DFT results

| compound | case | theory | remark | result |
|---|---|---|---|---|
| reaction Ru(dmpd)2* → Ru(CH3C(CH2)CHC(CH2)CH2)(dmpd)* + H* on Ru(10-15) precovered with 1.2 dmpd per nm² | 1.69 nm² cell, dmpd: 2,4-dimethylpentadienyl | harmonic transition-state theory on RPBE//rev-vdW-DF2 | may be too fast, as any rise to the separated fragments isn't counted | base-10 logarithm of the reaction probability per incident gas molecule at 300 °C, if not blocked by the layer -16.1 |
| elementary step NH3* → NH2* + H* on EtCp-covered Rh(211) (1.7 EtCp nm⁻²) | surface cell area 1.78 nm² | harmonic transition-state theory on rev-vdW-DF2 | this method missed its lab check on clean surfaces' barriers; any barrier to entering the layer is left out | base-10 logarithm of the reaction probability per incident gas molecule at 300 °C, if not blocked by the layer -1.8 |
| (CH3)2NNH2(a) → N(CH3)2(a) + NH2(a) on Ir(111) precovered with 7.8 × 10¹⁴ CO/cm² | surface cell area 1.03 nm² | harmonic transition-state theory on r2SCAN+rVV10//rev-vdW-DF2 | the same calculation in rev-vdW-DF2 missed its lab check on clean surfaces' barriers; the layer rearranges into a higher form than its reference, and a lower one may exist; any barrier to entering the layer is left out; may be too fast, as any rise to the separated fragments isn't counted | base-10 logarithm of the reaction probability per incident gas molecule at 300 °C, if not blocked by the layer 0.0 |
| reaction CH3OH* → CH3* + OH* on Mo(110) precovered with 1.1 PhMe per nm² | surface cell area 1.75 nm² | harmonic transition-state theory on optB88-vdW//rev-vdW-DF2 | the same calculation in rev-vdW-DF2 missed its lab check on clean surfaces' barriers; any barrier to entering the layer is left out | base-10 logarithm of the reaction probability per incident gas molecule at 300 °C, if not blocked by the layer -2.8 |
| reaction Ru(chd)(CO)3* → Ru(CO)3* + chd* on Al-terminated RuAl(100) precovered with 4.3 C2H5 per nm² | 1.61 nm² cell, chd: 1,3-cyclohexadiene | harmonic transition-state theory on rev-vdW-DF2 | this method missed its lab check on clean surfaces' barriers; any barrier to entering the layer is left out; may be too fast, as any rise to the separated fragments isn't counted | base-10 logarithm of the reaction probability per incident gas molecule at 300 °C, if not blocked by the layer -7.5 |
| surface reaction MoCl4(ad) → MoCl3(ad) + Cl(ad) on the Si termination of tetragonal MoSi2(112) in the presence of preadsorbed Si (16.9 atoms per nm²) | surface cell area 1.24 nm² | harmonic transition-state theory on optB88-vdW//rev-vdW-DF2 | the same calculation in rev-vdW-DF2 missed its lab check on clean surfaces' barriers; the layer has a lower arrangement that the search missed; the surface itself rearranges; counts from the reactant's rearranged layer; the barrier may be too low, as DFT didn't follow the whole path; may be too fast, as any rise to the separated fragments isn't counted | log₁₀ of the surface reaction probability per collision from the gas phase at 300 °C 0.0 |
| Si3H8* ⟶ SiH3SiHSiH3* + H* on a 10.1 nm⁻² F-precovered, Si-terminated RhSi(011) surface (MnP type, b < a < c) | surface cell area 1.58 nm² | harmonic transition-state theory on RPBE//rev-vdW-DF2 | the layer has a lower arrangement that the search missed; the surface itself rearranges; counts from the reactant's rearranged layer; the top may be too high, as its layer is in a higher form than the reactant's; may include a further rebuilding of the surface; any barrier to entering the layer is left out; DFT didn't follow the whole path | base-10 logarithm of the reaction probability per incident gas molecule at 300 °C, if not blocked by the layer -13.2 |
| the reaction SiH2Cl2* → SiHCl2* + H* on Si-terminated C54-TiSi2(111) precovered with 10.3 CH3 per nm² | 1.36 nm² cell | harmonic transition-state theory on rev-vdW-DF2 | this method missed its lab check on clean surfaces' barriers; the layer has a lower arrangement that the search missed; the surface itself rearranges; counts from the reactant's rearranged layer; may include a further rebuilding of the surface; the barrier may be too low, as DFT didn't follow the whole path | base-10 logarithm of the reaction probability per incident gas molecule at 300 °C, if not blocked by the layer -16.1 |
| the reaction Si2H6* → 2 SiH3* on Ni/Si-terminated NiSi(111) precovered with 2.6 PF3 per nm² | 1.16 nm² cell | harmonic transition-state theory on optB88-vdW//rev-vdW-DF2 | the same calculation in rev-vdW-DF2 missed its lab check on clean surfaces' barriers; the surface itself rearranges; the layer rearranges into a higher form than its reference, and a lower one may exist; any barrier to entering the layer is left out | base-10 logarithm of the reaction probability per incident gas molecule at 300 °C, if not blocked by the layer -7.3 |
| decomposition of Si3H8* to SiH3SiH2* + SiH3* on t-WSi2(112) with Si termination and a precoverage of 14.5 F/nm² | surface cell area 1.24 nm² | harmonic transition-state theory on RPBE//rev-vdW-DF2 | the layer has a lower arrangement that the search missed; the surface itself rearranges; counts from the reactant's rearranged layer; may include a further rebuilding of the surface; a lower path may have been missed; only an estimate, as no saddle converged | base-10 logarithm of the reaction probability per incident gas molecule at 300 °C, if not blocked by the layer -42.0 |
| decomposition of *Al(CH3)3 to *Al(CH3)2 and *CH3 over Al-terminated θ-CuAl2(001) already covered by 6.8 I adatoms per nm² | surface cell area 1.46 nm² | harmonic transition-state theory on RPBE//rev-vdW-DF2 | the surface itself rearranges; the layer rearranges into a higher form than its reference, and a lower one may exist; any barrier to entering the layer is left out; only an estimate, as no saddle converged | base-10 logarithm of the reaction probability per incident gas molecule at 300 °C, if not blocked by the layer -18.7 |
| the reaction AlH3(N(CH3)3)* → AlH3* + N(CH3)3* on Al-terminated Al3Ta(110) precovered with 15.1 F per nm² | 1.4 nm² cell | harmonic transition-state theory on r2SCAN+rVV10//rev-vdW-DF2 | the same calculation in rev-vdW-DF2 missed its lab check on clean surfaces' barriers; the layer has a lower arrangement that the search missed; the surface itself rearranges; counts from the reactant's rearranged layer; the top may be too high, as its layer is in a higher form than the reactant's; the search may have missed a lower arrangement of the layer; may include a further rebuilding of the surface; any barrier to entering the layer is left out; only an estimate, as no saddle converged; may be too fast, as any rise to the separated fragments isn't counted | base-10 logarithm of the reaction probability per incident gas molecule at 300 °C, if not blocked by the layer 0.0 |